- a-WO3 with 4.1 OH/nm² (W native oxide model), reaction O-[C4H13NSi]* + HfCl4 → O-HfCl3* + [C4H13NSi]Cl at a full inhibitor layer of bis(dimethylamino)dimethylsilane (bound by SiMe2(NMe2)2 + 2 H* → SiC4H13N* + C2H7N; 2.0 per nm²), less one molecule per cell,, 10 Pa gas pressure, 1.46 nm² cell: transition-state theory on optB88-vdW//r²SCAN+rVV10 (remark: not checked against measurements; an upper limit; assumes that the by-product leaves freely; one patch of a glass that a learned potential made; the final products' energy is unknown; the product isn't quite the equation's; with estimated vibrations) log10 of the site-normalized net reaction rate in s⁻¹ at 150 °C, with competing channels neglected -26.2, log10 of the site-normalized net reaction rate in s⁻¹ at 250 °C, with competing channels neglected -18.7, log10 of the site-normalized net reaction rate in s⁻¹ at 350 °C, with competing channels neglected -13.6
- clean Cu(111), reaction HfCp(NMe2)3 → Hf(C5H5)(NMe2)2* + NMe2* (HfCp(NMe2)3 = (cyclopentadienyl)tris(dimethylamido)hafnium) at a full inhibitor layer of ethanethiol (bound by EtSH → C2H5S* + ½ H2; 6.1 per nm²), less one molecule per cell,, 10 Pa gas pressure, 1.48 nm² cell: transition-state theory on rev-vdW-DF2//r²SCAN+rVV10 (remark: not checked against measurements; a surface atom is drawn up, over an unknown barrier; from a constrained structure, not a true saddle; the final products' energy is unknown; with estimated vibrations) log10 of the site-normalized net reaction rate in s⁻¹ at 150 °C, with competing channels neglected -30.9, log10 of the site-normalized net reaction rate in s⁻¹ at 250 °C, with competing channels neglected -26.0, log10 of the site-normalized net reaction rate in s⁻¹ at 350 °C, with competing channels neglected -22.7
- amorphous SiO2 with 4.1 OH/nm², reaction Mo(CO)6 → Mo(CO)5* + CO at a full inhibitor layer of HCOOH (bound by HCOOH + OH* → CHO2* + H2O; 4.1 per nm²), less one molecule per cell,, 10 Pa gas pressure, 1.45 nm² cell: transition-state theory on rev-vdW-DF2//r²SCAN+rVV10 (remark: not checked against measurements; one patch of a glass that a learned potential made; the slab has a lower form; with estimated vibrations) log10 of the site-normalized net reaction rate in s⁻¹ at 150 °C, with competing channels neglected -14.1, log10 of the site-normalized net reaction rate in s⁻¹ at 250 °C, with competing channels neglected -11.3, log10 of the site-normalized net reaction rate in s⁻¹ at 350 °C, with competing channels neglected -9.4
- TiN (100), bare, reaction Mo(cht)(CO)3 → C10H7MoO3* + H* (by C-H scission, on the surface's metal atoms; Mo(cht)(CO)3 = tricarbonyl(cycloheptatriene)molybdenum), 10 Pa gas pressure, 1.16 nm² cell: transition-state theory on optB88-vdW//r²SCAN+rVV10 (remark: r2SCAN+rVV10 missed its lab check on sticking probabilities; assumes that the H is carried off; the adsorbed molecule has a nearly broken bond; with estimated vibrations) log10 of the site-normalized net reaction rate in s⁻¹ at 150 °C, with competing channels neglected -6.5, log10 of the site-normalized net reaction rate in s⁻¹ at 250 °C, with competing channels neglected -2.9, log10 of the site-normalized net reaction rate in s⁻¹ at 350 °C, with competing channels neglected -0.5, log10 of the site-normalized net reaction rate in s⁻¹ at 450 °C, with competing channels neglected 0.3
- amorphous Ta2O5 with 4.7 OH/nm², reaction O-H* + Hf(NEtMe)4 → O-Hf(NEtMe)3* + HNEtMe (Hf(NEtMe)4 = tetrakis(ethylmethylamido)hafnium), 10 Pa gas pressure, 1.27 nm² cell: transition-state theory on HSE06-D3(BJ)//r²SCAN+rVV10 (remark: r2SCAN+rVV10 missed its lab check on sticking probabilities; an upper limit; crowded by its periodic images; no saddle was found; one patch of a glass that a learned potential made; the slab has a lower form) log10 of the site-normalized net reaction rate in s⁻¹ at 150 °C, with competing channels neglected 4.1, log10 of the site-normalized net reaction rate in s⁻¹ at 250 °C, with competing channels neglected 4.1, log10 of the site-normalized net reaction rate in s⁻¹ at 350 °C, with competing channels neglected 4.0, log10 of the site-normalized net reaction rate in s⁻¹ at 450 °C, with competing channels neglected 4.0
- amorphous Al2O3 with 7.2 OH/nm², reaction MoOF4 → MoOF3* + F* at a full inhibitor layer of acetylacetone (enol) (bound by Hacac + OH* → C5H7O2* + H2O; 3.6 per nm²), less one molecule per cell,, 10 Pa gas pressure, 1.11 nm² cell: transition-state theory on r²SCAN+rVV10 (remark: not checked against measurements; from a constrained structure, not a true saddle; in the adsorbed product the ligand only bridges to the surface; one patch of a glass that a learned potential made; the product can fall back, so it assumes a further step that takes 1 s; the slab has a lower form; the true top may be higher; with estimated vibrations) log10 of the site-normalized net reaction rate in s⁻¹ at 250 °C, with competing channels neglected 1.5, log10 of the site-normalized net reaction rate in s⁻¹ at 400 °C, with competing channels neglected -1.9, log10 of the site-normalized net reaction rate in s⁻¹ at 550 °C, with competing channels neglected -4.2
- amorphous Si3N4 surface with 4.3 NH2 nm⁻² and 4.3 NH nm⁻², reaction [C5HF6O2]* + HfCp(NMe2)3 → NMe2* + [C5HF6O2]Hf(C5H5)(NMe2)2 (HfCp(NMe2)3 = (cyclopentadienyl)tris(dimethylamido)hafnium) at a full inhibitor layer of hexafluoroacetylacetone (enol) (bound by Hhfac + NH2* → C5HO2F6* + NH3; 1.7 per nm²), 10 Pa gas pressure, 1.16 nm² cell: transition-state theory on rev-vdW-DF2//r²SCAN+rVV10 (remark: not checked against measurements; a higher saddle may lie on the way; its edge-sharing tetrahedra may be unusually reactive; one patch of a glass that a learned potential made; the slab has a lower form; with estimated vibrations) log10 of the site-normalized net reaction rate in s⁻¹ at 150 °C, with competing channels neglected -34.1, log10 of the site-normalized net reaction rate in s⁻¹ at 250 °C, with competing channels neglected -28.4, log10 of the site-normalized net reaction rate in s⁻¹ at 350 °C, with competing channels neglected -24.5
- bare Mo(110), reaction aniline → C6H6N* + H* (by C-H scission), 1.12 nm² cell, gas at 10 Pa: transition-state theory on rev-vdW-DF2//r²SCAN+rVV10 (remark: this method missed its lab check on sticking probabilities; assumes that the H is carried off; with estimated vibrations) log10 of the site-normalized net reaction rate in s⁻¹ at 150 °C, with competing channels neglected 4.2, log10 of the site-normalized net reaction rate in s⁻¹ at 250 °C, with competing channels neglected 4.4, log10 of the site-normalized net reaction rate in s⁻¹ at 350 °C, with competing channels neglected 4.3, log10 of the site-normalized net reaction rate in s⁻¹ at 450 °C, with competing channels neglected 4.3
- Si(100)-(2×1) with two H per dimer, one on each dimer atom, reaction Si-H* + SiMe3(NMe2) → Si-NMe2* + SiHMe3 (SiMe3(NMe2) = (dimethylamino)trimethylsilane), 10 Pa gas pressure, 1.18 nm² cell: transition-state theory on ωB97M-V//r²SCAN+rVV10 (remark: r2SCAN+rVV10 missed its lab check on sticking probabilities; with estimated vibrations) log10 of the site-normalized net reaction rate in s⁻¹ at 150 °C, with competing channels neglected -14.7, log10 of the site-normalized net reaction rate in s⁻¹ at 250 °C, with competing channels neglected -12.5, log10 of the site-normalized net reaction rate in s⁻¹ at 350 °C, with competing channels neglected -10.9, log10 of the site-normalized net reaction rate in s⁻¹ at 450 °C, with competing channels neglected -9.8
- clean Ru(0001), reaction [C6H17N2Si]* + HfI4 → I* + [C6H17N2Si]HfI3* at a full inhibitor layer of bis(dimethylamino)dimethylsilane (bound by SiMe2(NMe2)2 → SiC6H17N2* + ½ H2; 1.9 per nm²), 10 Pa gas pressure, 1.57 nm² cell: transition-state theory on optB88-vdW//r²SCAN+rVV10 (remark: not checked against measurements; a higher saddle may lie on the way; an unconfirmed saddle; the product can fall back, so it assumes a further step that takes 1 s; with estimated vibrations) log10 of the site-normalized net reaction rate in s⁻¹ at 150 °C, with competing channels neglected -2.0, log10 of the site-normalized net reaction rate in s⁻¹ at 250 °C, with competing channels neglected -3.5, log10 of the site-normalized net reaction rate in s⁻¹ at 350 °C, with competing channels neglected -5.3
- Cu2O(100) with a bridging OH density of 5.6 nm⁻², as a model of the native oxide on Cu, reaction Ru(EtCp)2 → C14H17Ru* + H* (by C-H scission, and then H2O leaves to the gas; Ru(EtCp)2 = bis(ethylcyclopentadienyl)ruthenium) at a full inhibitor layer of (dimethylamino)trimethylsilane (bound by SiMe3(NMe2) + H* → SiC3H9* + C2H7N; 2.8 per nm²), 10 Pa gas pressure, 1.43 nm² cell: transition-state theory on optB88-vdW//r²SCAN+rVV10 (remark: not checked against measurements; a higher saddle may lie on the way; a surface atom is drawn up, over an unknown barrier; an unconfirmed saddle; with estimated vibrations) log10 of the site-normalized net reaction rate in s⁻¹ at 150 °C, with competing channels neglected -31.1, log10 of the site-normalized net reaction rate in s⁻¹ at 250 °C, with competing channels neglected -24.7, log10 of the site-normalized net reaction rate in s⁻¹ at 350 °C, with competing channels neglected -20.3
- clean W(110), reaction [S]* + Zr(NMe2)4 → NMe2* + [S]Zr(NMe2)3* (Zr(NMe2)4 = tetrakis(dimethylamido)zirconium) at a full inhibitor layer of butanethiol (bound by BuSH → C4H9* + S* + ½ H2; 2.7 per nm²), 10 Pa gas pressure, 1.48 nm² cell: transition-state theory on r²SCAN+rVV10 (remark: not checked against measurements; from a constrained structure, not a true saddle; the product can fall back, so it assumes a further step that takes 1 s; with estimated vibrations) log10 of the site-normalized net reaction rate in s⁻¹ at 150 °C, with competing channels neglected -15.5, log10 of the site-normalized net reaction rate in s⁻¹ at 250 °C, with competing channels neglected -16.5, log10 of the site-normalized net reaction rate in s⁻¹ at 350 °C, with competing channels neglected -17.1
- amorphous HfO2 with 6.7 OH/nm², reaction [C6H5N]H* + Hf(NMe2)4 → [C6H5N]Hf(NMe2)3* + HNMe2 (Hf(NMe2)4 = tetrakis(dimethylamido)hafnium) at a full inhibitor layer of aniline (bound by aniline + OH* → C6H6N* + H2O; 4.2 per nm²), 10 Pa gas pressure, 1.19 nm² cell: transition-state theory on r²SCAN+rVV10 (remark: not checked against measurements; a higher saddle may lie on the way; an unconfirmed saddle; one patch of a glass that a learned potential made; with estimated vibrations) log10 of the site-normalized net reaction rate in s⁻¹ at 150 °C, with competing channels neglected -18.6, log10 of the site-normalized net reaction rate in s⁻¹ at 250 °C, with competing channels neglected -16.3, log10 of the site-normalized net reaction rate in s⁻¹ at 350 °C, with competing channels neglected -14.7
- amorphous TiO2 with 4.1 OH/nm², reaction O-[C3H9Si]* + Ru(EtCp)2 → O-Ru(EtCp)* + [C3H9Si]EtCp (Ru(EtCp)2 = bis(ethylcyclopentadienyl)ruthenium) at a full inhibitor layer of (dimethylamino)trimethylsilane (bound by SiMe3(NMe2) + H* → SiC3H9* + C2H7N; 3.4 per nm²), less one molecule per cell,, 10 Pa gas pressure, 1.46 nm² cell: transition-state theory on r²SCAN+rVV10 (remark: not checked against measurements; one patch of a glass that a learned potential made; with estimated vibrations) log10 of the site-normalized net reaction rate in s⁻¹ at 150 °C, with competing channels neglected -39.5, log10 of the site-normalized net reaction rate in s⁻¹ at 250 °C, with competing channels neglected -32.3, log10 of the site-normalized net reaction rate in s⁻¹ at 350 °C, with competing channels neglected -27.4
- bare C54 TiSi2(001) surface, reaction MoO2Br2 → MoOBr2* + O*, 10 Pa gas pressure, 1.57 nm² cell: transition-state theory on r²SCAN+rVV10 (remark: this method missed its lab check on sticking probabilities; a higher saddle may lie on the way; includes a rearrangement of the surface; other bonds change too; the product can fall back, so it assumes a further step that takes 1 s; the slab has a lower form; with estimated vibrations) log10 of the site-normalized net reaction rate in s⁻¹ at 150 °C, with competing channels neglected 0.9, log10 of the site-normalized net reaction rate in s⁻¹ at 250 °C, with competing channels neglected 1.0, log10 of the site-normalized net reaction rate in s⁻¹ at 350 °C, with competing channels neglected 1.0, log10 of the site-normalized net reaction rate in s⁻¹ at 450 °C, with competing channels neglected 1.0